We ran HSE06 on r2SCAN geometries on a Zn atom (bonded to 5 O; 3.67 Å from the defect) at an O vacancy (charge 0; the missing O was bonded to 2 In and 2 Ga; nearest metals In at 1.6 Å, Ga at 2.0 Å, Ga at 2.4 Å, In at 2.6 Å and Zn at 2.9 Å) in amorphous-phase InGaZnO4 (remark: such values missed their lab check; a learned potential made the glass) and found that its C_Q (e²qQ/h) of ⁶⁷Zn is 20.5 MHz.